Computed values

* Li3Mn2NpSe6 [C2/m]: r²SCAN E_f -1.27 eV per atom
* Hf2NbCu [P4/mmm]: r²SCAN E_f -0.01 eV per atom
* Pt7In3 [C2/m]: r²SCAN E_f -0.45 eV per atom
* K2TlUCl8 [P2/m]: r²SCAN+U E_f -1.82 eV per atom
* Mg2RhIn [I-4m2]: r²SCAN E_f -0.38 eV per atom
* RuIr5Ga4 [P4/mmm]: r²SCAN E_f -0.29 eV per atom
* BaCaCuTe3 [Cmcm]: r²SCAN+rVV10 E_f -1.30 eV per atom
* BaCoAs2 [Fmm2]: r²SCAN E_f -0.71 eV per atom
* RbNa2GaI4 [P2/m]: r²SCAN+rVV10 E_f -1.20 eV per atom
* C2H8N4O4Se [P-1]: r²SCAN+rVV10 E_f -0.60 eV per atom
* Hf2AuP [R-3m]: r²SCAN E_f -0.91 eV per atom
* Ba2Zn3F10 [C2/m]: r²SCAN E_f -3.25 eV per atom